First-principles data

(0001) Al2 C2 Nb3 surface (space group P-6m2) by the study of adsorption in HSE06+D4 (starting from r2SCAN's structures) -> H adsorption energy (HSE06+D4) -0.44 eV
(1 0 0) C1 N2 Nb4 surface (space group I4/mmm) by the study of adsorption in HSE06+D4 (starting from r2SCAN's structures) -> H adsorption energy (HSE06+D4) -0.85 eV, N adsorption energy (HSE06+D4) -2.43 eV, E_ads(H) − E_ads(N) (HSE06+D4) 1.58 eV
K2VSbSe2S3 (space group P21/m), (011) surface, slab: large by the study of adsorption in HSE06+D4 (starting from r2SCAN+rVV10's structures) -> H adsorption energy (HSE06+D4) -0.21 eV
(0 0 1) Ge2 Hf2 Ni1 P1 S1 surface (space group P4/nmm) by the study of adsorption in HSE06+D4 (starting from r2SCAN's structures) -> H adsorption energy (HSE06+D4) 0.85 eV, ΔE_ads(CO) at the HSE06-D4 level -0.64 eV, ΔΔE_ads(H − CO) with the D4-corrected HSE06 hybrid functional 1.49 eV
(0 0 1) As2 Ba1 Ni3 surface (space group C2/m) by the study of adsorption in HSE06+D4 (starting from r2SCAN's structures) -> H adsorption energy (HSE06+D4) -0.32 eV, S adsorption energy (HSE06+D4) -1.48 eV, E_ads(H) − E_ads(S) (HSE06+D4) 1.16 eV
Ti3C2N (space group Immm), (010) surface by the study of adsorption in HSE06+D4 (starting from r2SCAN's structures) -> H adsorption energy (HSE06+D4) -0.40 eV, Cl adsorption energy (HSE06+D4) -1.90 eV, E_ads(H) − E_ads(Cl) (HSE06+D4) 1.50 eV
(1 2 1) Cu4 Ge1 surface (space group I4/m) by the study of adsorption in HSE06+D4 (starting from r2SCAN's structures) -> H adsorption energy (HSE06+D4) -0.44 eV, S adsorption energy (HSE06+D4) -1.28 eV, E_ads(H) − E_ads(S) (HSE06+D4) 0.84 eV
(0 0 1) Ge1 Hf1 surface (space group Cmcm) by the study of adsorption in HSE06+D4 (starting from r2SCAN's structures) -> H adsorption energy (HSE06+D4) -0.65 eV, N adsorption energy (HSE06+D4) -1.61 eV, E_ads(H) − E_ads(N) (HSE06+D4) 0.96 eV
(0 1 0) Hf1 La2 Ni1 O6 surface (space group P2_1/c) by the study of adsorption in HSE06+D4 (starting from r2SCAN's structures) -> H adsorption energy (HSE06+D4) -0.10 eV
(1 0 0) N4 Y1 Zr3 surface (space group Pm-3m) by the study of adsorption in HSE06+D4 (starting from r2SCAN's structures) -> H adsorption energy (HSE06+D4) -0.60 eV, ΔE_ads(OH) at the HSE06-D4 level -1.84 eV, ΔΔE_ads(H − OH) with the D4-corrected HSE06 hybrid functional 1.24 eV
(1 0 0) N1 O1 Ti2 surface (space group I4_1/amd) by the study of adsorption in HSE06+D4 (starting from r2SCAN's structures) -> H adsorption energy (HSE06+D4) -0.34 eV
(0 0 1) Cu1 Ge4 P2 Pd1 S2 Zr4 surface (space group P-4m2) by the study of adsorption in HSE06+D4 (starting from r2SCAN's structures) -> H adsorption energy (HSE06+D4) 0.91 eV, ΔE_ads(CO) at the HSE06-D4 level -0.59 eV, ΔΔE_ads(H − CO) with the D4-corrected HSE06 hybrid functional 1.50 eV
(0 0 1) C1 Hf2 N2 Sc1 surface (space group P4/nmm) by the study of adsorption in HSE06+D4 (starting from r2SCAN's structures) -> H adsorption energy (HSE06+D4) -0.12 eV
(0001) C2 In2 Mo2 Ti1 surface (space group P6_3/mmc) by the study of adsorption in HSE06+D4 (starting from r2SCAN's structures) -> H adsorption energy (HSE06+D4) -0.04 eV
(2 1 0) Ge1 Pt1 Zr1 surface (space group Pnma) by the study of adsorption in HSE06+D4 (starting from r2SCAN's structures) -> H adsorption energy (HSE06+D4) -0.50 eV, ΔE_ads(OH) at the HSE06-D4 level -1.28 eV, ΔΔE_ads(H − OH) with the D4-corrected HSE06 hybrid functional 0.78 eV
(0001) C2 Li1 S2 Ta1 Ti1 Zr1 surface (space group R3m) by the study of adsorption in HSE06+D4 (starting from r2SCAN's structures) -> H adsorption energy (HSE06+D4) 0.75 eV
(01-11) Al2 C2 Sr1 surface (space group P-3m1), slab: large by the study of adsorption in HSE06+D4 (starting from r2SCAN's structures) (remark: at this coverage) -> H adsorption energy (HSE06+D4) -0.08 eV
(0 1 0) Cu3 Li1 S7 Si2 Zn1 surface (space group Cc), slab: large by the study of adsorption in HSE06+D4 (starting from r2SCAN's structures) (remark: at this coverage) -> H adsorption energy (HSE06+D4) -0.12 eV
zinc-blende BP (space group F-43m), (110) surface, slab: large by the study of adsorption in HSE06+D4 (starting from r2SCAN's structures) -> H adsorption energy (HSE06+D4) -0.33 eV
AgScZr2Te6 (space group P-31m), (0001) surface by the study of adsorption in HSE06+D4 (starting from r2SCAN's structures) (remark: at this coverage) -> H adsorption energy (HSE06+D4) 1.08 eV, ΔΔE_ads(H − CO) with the D4-corrected HSE06 hybrid functional 1.74 eV
MgCd2O3 (space group C2/m), (131) surface by the study of adsorption in HSE06+D4 (starting from r2SCAN's structures) (remark: at this coverage) -> H adsorption energy (HSE06+D4) -0.22 eV
Ti3TaRu3Cu2 (space group I4mm), (110) surface by the study of adsorption in HSE06+D4 (starting from r2SCAN's structures) -> H adsorption energy (HSE06+D4) -1.30 eV, ΔE_ads(CO) at the HSE06-D4 level -2.35 eV, ΔΔE_ads(H − CO) with the D4-corrected HSE06 hybrid functional 1.06 eV
(1 0 2) Bi1 Cu3 Se4 surface (space group I-42m) by the study of adsorption in HSE06+D4 (starting from r2SCAN's structures) -> H adsorption energy (HSE06+D4) -0.32 eV, S adsorption energy (HSE06+D4) 0.59 eV, E_ads(H) − E_ads(S) (HSE06+D4) -0.91 eV
(1 1 0) Cu2 Ni2 Sn1 Zn3 surface (space group I-42d) by the study of adsorption in HSE06+D4 (starting from r2SCAN's structures) -> H adsorption energy (HSE06+D4) -0.46 eV